First-principles data

Q: What does DFT (PBEsol) give for NiAuS₂ (space group #166)?
A: The DOS near E_F (about ±0.2 eV) is 0.629 states/eV per atom, the Fermi velocity averaged over the Fermi surface is 3.766 10⁵ m/s, the Hill shear modulus is 32.71 GPa, the E_Hill is 89.17 GPa, the single-crystal elastic constant C11 is 131.6 GPa and the single-crystal elastic constant C12 is 60.26 GPa.

Q: What does hybrid DFT (HSE06) give for V₃Ge (space group #123)?
A: The DOS near E_F (about ±0.2 eV) is 0.771 states/eV per atom and the Fermi velocity averaged over the Fermi surface is 2.899 10⁵ m/s.

Task: estimate the OFR2 result for CdYAl (space group P63/mmc).
Answer: DOS near E_F (about ±0.2 eV) 0.660 states/eV per atom

Q: What does DFT-LDA give for AuTa₅ (space group #12)?
A: The DOS near E_F (about ±0.2 eV) is 0.830 states/eV per atom.

Task: estimate the r²SCAN+SOC result for FeIr7 (space group Fm-3m) (remark: not the ground state; doubtful).
Answer: DOS near E_F (about ±0.2 eV) 0.793 states/eV per atom

Task: estimate the DFT (r2SCAN) result for SnCu₃ (space group #194) ((0001) in-plane biaxial strain of -1%) (remark: doubtful).
Answer: DOS near E_F (about ±0.2 eV) 0.282 states/eV per atom and total energy per atom referenced to zero strain 1.804 meV/atom

Task: estimate the r²SCAN+rVV10 result for Cd₂NiCo (space group #123).
Answer: DOS near E_F (about ±0.2 eV) 0.431 states/eV per atom, Fermi velocity averaged over the Fermi surface 5.218 10⁵ m/s, spin polarization near the Fermi level -6.59 % and largest atomic spin magnetic moment 1.790 Bohr magnetons

Task: estimate the DFT (PBEsol) result for Zn₂AgZr (space group #225).
Answer: DOS near E_F (about ±0.2 eV) 0.453 states/eV per atom, Fermi velocity averaged over the Fermi surface 5.056 10⁵ m/s, Hill shear modulus 45.55 GPa, E_Hill 121.3 GPa, single-crystal elastic constant C11 158.4 GPa and single-crystal elastic constant C12 100.3 GPa

Task: estimate the HSE12 result for ScIr3 (space group Pm-3m) (on the lattice of VIr3).
Answer: DOS near E_F (about ±0.2 eV) 0.531 states/eV per atom and Fermi velocity averaged over the Fermi surface 6.992 10⁵ m/s

Q: What does hybrid DFT (HSE06) give for Al₃PtLa (space group #107) (constrained to the SrPtAl₃ lattice)?
A: The DOS near E_F (about ±0.2 eV) is 0.397 states/eV per atom.

Q: What does SCAN+rVV10 give for Sc₄P₃Se (space group #221) (constrained to the Sc₄As₃Se lattice)?
A: The DOS near E_F (about ±0.2 eV) is 0.220 states/eV per atom.

Q: What does BLYP give for NiAuIn (space group Imma) (+3% uniaxial strain along [010], other dimensions held)?
A: The DOS near E_F (about ±0.2 eV) is 0.357 states/eV per atom, the total energy per atom referenced to zero strain is 4.886 meV/atom and the uniaxial normal stress (compression negative) is 2.571 GPa.

Task: estimate the DFT (PBEsol) result for PtTe₅ (space group #10) (strained +3.38% in shear between [010] and [100]).
Answer: DOS near E_F (about ±0.2 eV) 0.306 states/eV per atom, total energy per atom referenced to zero strain 3.831 meV/atom and τ 1.307 GPa

Q: What does DFT-LDA give for Ru₂LaSiAs (space group #107)?
A: The DOS near E_F (about ±0.2 eV) is 0.447 states/eV per atom.

Task: estimate the DFT (r2SCAN) result for HfLuB4 (space group Pmmm).
Answer: DOS near E_F (about ±0.2 eV) 0.178 states/eV per atom, Hill shear modulus 220.3 GPa, E_Hill 495.5 GPa, Poisson's ratio ν_H in the Hill approximation 0.125, v_L (polycrystal) 6.996 km s⁻¹ and transverse acoustic velocity v_T in polycrystalline form 4.581 km s⁻¹

Task: estimate the DFT-LDA result for GaPdSc (space group #187).
Answer: DOS near E_F (about ±0.2 eV) 0.578 states/eV per atom and Fermi velocity averaged over the Fermi surface 4.474 10⁵ m/s